ordered Mg<sub>0.2</sub>Zn<sub>0.8</sub>Se (space group P3m1, #156), Se-site vacancy, 1a site (0, 0, 0.13), most favorable growth conditions for the defect | r2SCAN with HSE06 band edges | formation energy (E<sub>F</sub> = E<sub>g</sub>/2): 1.77 eV
HP2-SiS<sub>2</sub>, antisite Si on the S sublattice, 4e Wyckoff site, (x, y, z) = (0.41, 0.14, 0.58) | r2SCAN with HSE06 band edges | full width at half maximum of the emission band at 300 K for electron capture at charge +1: 0.45 eV
monoclinic HfO<sub>2</sub>, Mg-on-Hf substitution | DFT-HSE06 (remark: the host may rearrange around Mg_Hf(+2); shallow levels aren't counted) | highest stable charge state: 2 e
Ag<sub>3</sub>SbSe<sub>2</sub>S<sub>2</sub> (space group C2, #5), Er-on-Ag substitution, crystallographic site 2a located at 0, 0, 0 | r2SCAN+rVV10 with HSE06 band edges (remark: further charges may be stable; 4f levels left out) | charge-state transition level (2+/0) referenced to the VBM: 0.60 eV | charge-state transition level (2+/0) under the CBM: 0.48 eV